Crystal	Symmetry	System	Theory	Remark	Result
In2GaAl3Sb5As	No. 8	-	PET-OMat-S (machine-learned potential)	-	bulk modulus B0 45 GPa
BiSb3Se2Te4	No. 8	neutral interstitial Te, 30-atom cell	PBE0@PBE	-	calculated max. energy gap near EF 0.992 eV; calculated energy gap between occupied and unoccupied states 0.992 eV
Zn8SeS3Te4	No. 119	-	PET-OMAD-S (machine-learned potential)	-	cell volume per atom 24 Å3/atom
rutile-type iridium oxide	-	(110) surface plane, 6.3 Å film	DFT-PBEsol	-	surface energy γ 1.7 J/m²
perovskite potassium magnesium fluoride	-	-	DFT-HSE06	-	calculated bandgap 9.5 eV
SnSSe	P-3m1	sheet, 2 layers	PBE+D3(BJ)	doubtful	electron affinity (EA) 5.5 eV
Y2Ni2Ge	-	(100) film, about 8 Å thick (on the ordered crystal's own axes), with Cu for the outermost Ni	DFT (LDA)	-	WF 3.9 eV
Li2TaNbO6	R-3	(11-20) surface, 10.4 Å film	DFT-PBE	-	calculated lowest direct band-gap energy E_dir 3.226 eV
CaCo4O8	No. 166	Cl dopant on an O site (site 2 of 2), 1 in 16	DFT-PBE	-	largest on-site spin moment 0.405 μ_B
InGa2Bi3	I-4m2	-	DFT-PBE	doubtful	density of states within about 0.2 eV of the Fermi energy 0.140 states/eV per atom
MgZnO2	No. 115	N dopant on an O site, 1 in 16	HSE06@PBE	-	calculated energy gap between occupied and unoccupied states 1.905 eV; total spin moment per cell 1 μ_B; largest on-site spin moment 0.250 μ_B
BeZn5O6	P31m	B substituting for Zn (site 1 of 2), 20% B	DFT-PBE	-	unit cell dimension a 5.419 angstrom; c-axis lattice parameter 4.860 angstrom; ⟨d⟩ from the doped site to its 4 NNs 1.514 angstrom; relative change in mean atomic volume -9.190 %
LiCuSn2	P-3m1	(11-20) surface, 8.5 Å film	DFT-PBE	-	average nearest-neighbour interatomic distance 2.644 angstrom; slab thickness d between the centres of the outermost atoms 6.672 angstrom; smallest interatomic separation 2.570 angstrom
tetragonal silver indium selenide	-	(110) surface plane, 4.3 Å film	DFT-PBEsol	-	surface energy γ 0.3 J/m²
In2GaSb3	No. 44	(010) surface plane, 20.3 Å film	DFT-HSE06	-	ionization energy 4.8 eV
tantalum nitride (TaN)	No. 194	O dopant on a N site, 1 in 18	DFT-PBEsol	-	density of states within about 0.4 eV of the Fermi energy 0.118 states/eV per atom
NiCuAl2	No. 123	Pt dopant on a Cu site, 25% Pt	DFT (LDA)	-	density of states within about 0.4 eV of the Fermi energy 0.263 states/eV per atom
HZO (HfZrO4)	No. 59	(100) surface plane, 7.2 Å film	HSE06@PBE	-	electron affinity (EA) 1.7 eV
Nb2W2Se5Te3	P3m1	Sb substituting for Te (site 1 of 3), 1 in 9	PET-OMat-S (machine-learned potential)	doubtful: it includes the strain energy of another functional's geometry	ΔE_sub 0.9 eV
Mg2CdZnO4	R3m	Cu substituting for Zn, 1 in 4	DFT-PBE	-	unit cell dimension a 3.096 angstrom; c-axis lattice parameter 30.90 angstrom; ⟨d⟩ from the doped site to its 6 NNs 2.181 angstrom; relative change in mean atomic volume 0.029 %
Ga2AlAs3	No. 119	(100) surface plane, 4.1 Å film	DFT (LDA)	-	electron affinity (EA) 3.8 eV
Li2Pd4BiAsO8	No. 99	-	DFT-PBE	-	enthalpy of formation -1.0 eV atom⁻¹
Si2P2S	Cmc21	(010) surface, 12.5 Å film	DFT-PBEsol	-	electron affinity (EA) 4.4 eV
RuRhO4	No. 14	-	DFT-PBE	-	calculated bandgap 0.0 eV